{"compound": "amorphous InGaZnO4 of low density (5.53 g/cm³)", "system": "In atom (bonded to 6 O at 2.08 to 2.39 Å), defect-free, quenched sample 6", "method": "LAK on r2SCAN geometries", "remark": "such values missed their lab check, which had only other elements; a learned potential made the glass", "quadrupole coupling C_Q of ¹¹⁵In [MHz]": 213}